Computed values

crystal	space group	theory	remark	result
Rh2TaSi	I4/mmm	r2SCAN	metallic, and in good metals electrons carry most of the heat	bulk over shear modulus 4.88; longitudinal sound speed 5.21 km/s; transverse sound speed 2.09 km/s; mean sound speed 2.37 km/s; Debye temperature 291 K; minimum lattice thermal conductivity 0.89 W/(m K)
tetragonal TiCrPt₆	P4/mmm	r2SCAN	-	bulk modulus 245 GPa